DFT results

| Compound | Symmetry | Theory | Surface energy per unit area [J m-2] |
|---|---|---|---|
| (10-14) Mn6Fe7 surface | No. 166 | r²SCAN | 2.2 |